Computed values

orthorhombic SnPd$_{2}$
functional: OFR2
DOS near E$_{F}$ (about ±0.4 eV): 0.353 states/eV per atom

CsCuF3 [I4/mcm], neutral H interstitial, 30-atom cell
functional: hybrid DFT (HSE06)
DOS near E$_{F}$ (about ±0.4 eV): 0.162 states/eV per atom

tetragonal Pt$_{7}$HfCa$_{2}$P$_{3}$ [I$\bar{4}$m2], neutral Ca$_{Pt}$ (site 3 of 4), cell size N$_{atoms}$ = 26
functional: MVS
DOS near E$_{F}$ (about ±0.4 eV): 0.340 states/eV per atom

CsCl-type RuTi
functional: optPBE-vdW
DOS near E$_{F}$ (about ±0.4 eV): 0.325 states/eV per atom

monoclinic ZrHfAs$_{2}$S$_{2}$ [C2], neutral Zr$_{Hf}$, cell size N$_{atoms}$ = 30
functional: r2SCAN+D3(BJ)-ATM
DOS near E$_{F}$ (about ±0.4 eV): 0.165 states/eV per atom

PdAu3Cu3Sn5 [Cm], neutral Sn vacancy (site 1 of 5), 36-atom cell
functional: hybrid DFT (HSE06)
remark: doubtful: a label or description may not fit the structure that was computed
DOS near E$_{F}$ (about ±0.4 eV): 0.347 states/eV per atom

B2 CuPd, Ni$_{Pd}$, on 1 of 16 sublattice sites
functional: DFT (r2SCAN)
DOS near E$_{F}$ (about ±0.4 eV): 0.909 states/eV per atom
electron spin polarization in an energy window around E$_{F}$: -12.84 %
net spin magnetisation per cell: 0.977 Bohr magnetons
maximum spin magnetic moment on a single atom: 0.708 Bohr magnetons

cubic Fe$_{4}$CaSb$_{12}$ [Im$\bar{3}$], Cd$_{Sb}$, on 1 of 24 sublattice sites
functional: DFT (r2SCAN)
remark: doubtful
DOS near E$_{F}$ (about ±0.4 eV): 0.449 states/eV per atom

cubic Al$_{7}$Ni [Fm$\bar{3}$m], Co$_{Ni}$, on 1 of 4 sublattice sites
functional: DFT (LDA)
remark: doubtful
DOS near E$_{F}$ (about ±0.4 eV): 0.447 states/eV per atom

Ti5Ta2Nb [Fmm2]
functional: r2SCAN+SOC
DOS near E$_{F}$ (about ±0.4 eV): 1.260 states/eV per atom

rhombohedral SnSTe [R3m], Ga$_{Sn}$ (3-fold site), on 1 of 8 sublattice sites
functional: AM05
DOS near E$_{F}$ (about ±0.4 eV): 0.348 states/eV per atom

Co6NiCu5 [Pm], Fe substituting for Co (site 3 of 6), 1 in 12
functional: DFT (r2SCAN)
DOS near E$_{F}$ (about ±0.4 eV): 0.690 states/eV per atom
electron spin polarization in an energy window around E$_{F}$: -58.70 %
net spin magnetisation per cell: 24.63 Bohr magnetons
maximum spin magnetic moment on a single atom: 3.023 Bohr magnetons